Simulation summary

ordered CdSe₀.₅S₀.₅ (space group No. 115) was studied in PET-MAD-S 1.6+D3(BJ) (machine-learned potential), where its atomic volume equals 27 Å3/atom.
Within HSE06 hybrid DFT, a vanadium substitutional on Ru in B2 ruthenium monoaluminide (space group No. 221) (substituted fraction x = 1/16) is found to have a D(E) averaged from about 0.4 eV below to about 0.4 eV above E_F of 0.445 states/eV per atom.
Mg₂RhAu (space group No. 123) was studied in r2SCAN meta-GGA, where its formation energy from the elements equals -0.6 eV/atom.
a Hf₂Co₃Si₄(001) slab (space group No. 14) (film thickness 9.6 Å) was studied in r2SCAN meta-GGA, where its mean distance to the closest neighbouring atom equals 2.346 angstrom, its distance between the top and bottom atomic planes of the slab equals 8.990 angstrom and its shortest interatomic distance d_min equals 2.216 angstrom.
A sheet of Sc2S2BrI (space group Pmm2) (1 layer) was studied in HSE06+BSE, where its E_b (lowest direct exciton) equals 0.808 eV and its energy of the lowest optically active exciton equals 2.108 eV.
The (010) surface of PtPd4Bi (space group C2/m) (8.5 Å film) was studied in r²SCAN+SOC, where its D(E) averaged from about 0.2 eV below to about 0.2 eV above E_F equals 0.762 states/eV per atom.
an Ir₄Rh₃(001) slab (space group No. 139) (film thickness 13.3 Å) was studied in vdW-DF2, where its D(E) averaged from about 0.2 eV below to about 0.2 eV above E_F equals 1.120 states/eV per atom.
CsLiSeO₄ (space group No. 216) was studied in HSE06 hybrid DFT, where its atomic volume equals 19 Å3/atom.
Within rVV10, ordered MoS₁.₅Te₀.₅ (space group No. 12) is found to have a formation energy from the elements of -0.7 eV/atom.
The point defect v_{Ir} (q = 0) in Ba₂IrMnO₆ (space group No. 225) (40-atom host supercell) was studied in DFT-LDA, where its D(E) averaged from about 0.4 eV below to about 0.4 eV above E_F equals 0.770 states/eV per atom, its degree of spin polarisation around E_F equals 41.11 %, its net magnetic moment of the simulation cell (spin only) equals 11.86 Bohr magnetons and its largest local spin magnetic moment μ_spin equals 3.195 Bohr magnetons.
The point defect Rh_{Ti} in CsCl-type TiCo (substituted fraction x = 1/16) was studied in r2SCAN meta-GGA, where its lattice parameter along the a axis equals 2.983 angstrom, its mean distance between the dopant and its 8 nearest neighbours equals 2.624 angstrom and its relative change in volume per atom equals -0.520 %.
ErNi₂P₂ (space group No. 139) was studied in PBEsol+DMFT, where its maximum dynamically screened moment of a d shell in the paramagnetic state equals 0.031 Bohr magnetons and its largest instantaneous d-electron local moment equals 0.962 Bohr magnetons.
The (010) surface of WSi3C4 (space group Cm) (7.7 Å film) was studied in r2SCAN meta-GGA, where its surface energy per unit area equals 2.2 J m⁻².
Be₂Sn₂P₂BiSb (space group No. 1) was studied in SCAN+rVV10 (remark: doubtful: it includes the strain energy of another functional's geometry), where its mixing enthalpy with respect to Cc BeSnPBi and Cc BeSnPSb equals 1.416 meV per atom.
Within DFT (PBEsol), Sr₃InAlSi₂ (space group No. 44) is found to have an atomic volume of 28 Å3/atom.
Zr₂CoNiBi₂ (space group No. 115) was studied in MACE-MPA-0 (machine-learned potential), where its compression modulus equals 132 GPa.
Within DFT-LDA, the point defect Al_{Ti} (site 1 of 2) in HfTi₄Se₈Te₂ (space group No. 164) (substituted fraction x = 1/12) is found to have a D(E) averaged from about 0.4 eV below to about 0.4 eV above E_F of 0.401 states/eV per atom.
a BaCu₂In(10-10) slab (space group No. 194) (film thickness 11.7 Å) was studied in DFT-LDA (remark: doubtful: it includes the strain energy of another functional's geometry), where its surface energy per unit area equals 1.0 J m⁻².
Within r2SCAN meta-GGA, HfZrGe₂As₂ (space group No. 99) is found to have a D(E) averaged from about 0.4 eV below to about 0.4 eV above E_F of 0.309 states/eV per atom.
a Zr₂ZnIn(100) slab (space group No. 139) (film thickness 4.3 Å) was studied in r2SCAN meta-GGA, where its mean distance to the closest neighbouring atom equals 2.834 angstrom, its distance between the top and bottom atomic planes of the slab equals 2.592 angstrom and its shortest interatomic distance d_min equals 2.793 angstrom.
In₃Bi₃Te₂Se₄ (space group No. 1) was studied in DFT (PBEsol), where its isotropic shear modulus μ (Hill approximation) equals 9.94 GPa, its VRH Young's modulus equals 26.86 GPa, its highest Gamma-point phonon wavenumber of the calculated cell equals 139.9 cm^-1, its mixing enthalpy with respect to R3m InBiTe₂ and R3m InBiSe₂ equals 11.55 meV per atom, its polycrystalline Poisson's ratio ν (Hill average) equals 0.351 and its polycrystalline longitudinal sound velocity equals 2.474 km s⁻¹.
Within r2SCAN meta-GGA, the (11-20) surface of Zr2Mo2C3 (space group R3m) (4.7 Å film) is found to have a D(E) averaged from about 0.2 eV below to about 0.2 eV above E_F of 0.513 states/eV per atom.
Within vdW-DF3-opt1, GeSi₅C₅Sn (space group No. 143) is found to have a calculated width of the largest electronic gap close to E_F of 1.801 eV and a calculated energy of the lowest unoccupied state relative to the highest occupied state of 1.801 eV.
Within DFT-LDA, a freestanding sheet of MnAsSe₄ is found to have a D(E) averaged from about 0.4 eV below to about 0.4 eV above E_F of 0.364 states/eV per atom, a degree of spin polarisation around E_F of -0.57 % and a largest local spin magnetic moment μ_spin of 2.729 Bohr magnetons.